First-principles data

GdMgZn (space group P-62m) / PBE / compression modulus: 50 GPa
Sc3Pd2CuAl3 (space group P-62m) / r²SCAN / compression modulus: 113 GPa
Si6BiAs3 (space group P-3m1) / r2SCAN+rVV10 / compression modulus: 39 GPa
ZnCrF₆ (space group R-3) / r²SCAN / compression modulus: 32 GPa
Mg₂Pd₄AlSb (space group P4/mmm) / r²SCAN / compression modulus: 124 GPa
HfAs (space group Fm-3m) / r²SCAN / compression modulus: 134 GPa
Ba₅(O₂)₄(OH)₂ (space group P1) / r²SCAN / compression modulus: 59 GPa
Rb₂CuPdCl₅ (space group P4/mmm) / r²SCAN / compression modulus: 30 GPa